{"formula": "La6Ga2NO", "sg": "Fm-3m", "case": "neutral La interstitial, 30-atom cell, from the pure elements", "xc": "LDA", "remark": "doubtful: it includes the strain energy of another functional's geometry", "E_form [eV]": 2.61}
{"formula": "BeZn4S5", "sg": "R3m", "case": "(11-20) surface, 3.7 Å film", "xc": "HSE06", "nearest-neighbor distance averaged over all atoms [Å]": 2.181, "slab thickness between the outermost nuclei [Å]": 2.273, "minimum distance between any two atoms [Å]": 2.001}
{"formula": "YScCS", "sg": "R3m, rhombohedral", "case": "(11-20) surface plane, 7.1 Å thick", "xc": "WC", "calculated energy band gap [eV]": 0.68}
{"formula": "Ag2GeS2Se", "sg": "Cmc2_1, orthorhombic", "xc": "PBEsol", "me* [m0]": 0.07}
{"formula": "Mg3La4Zn", "sg": "P4/mmm", "case": "neutral Mg vacancy (8-fold site), 32-atom cell", "xc": "r2SCAN", "average DOS within approximately ±0.4 eV of the Fermi level [states/eV per atom]": 1.037}
{"formula": "Sr2CoPdN", "sg": "P4/mmm, tetragonal", "case": "point defect K_Sr, site fraction 1/12", "xc": "HSE06", "average DOS within approximately ±0.4 eV of the Fermi level [states/eV per atom]": 0.295}
{"formula": "TaPd2", "sg": "Immm, orthorhombic", "case": "point defect Mn_Pd, site fraction 1/18", "xc": "r2SCAN", "substitution energy [eV]": 0.88}
{"formula": "MgHg2Zn2Te5", "sg": "R3m, rhombohedral", "case": "(11-20) surface plane, 8.9 Å thick", "xc": "HISS", "remark": "doubtful: it includes the strain energy of another functional's geometry", "surface energy [J/m²]": 0.23}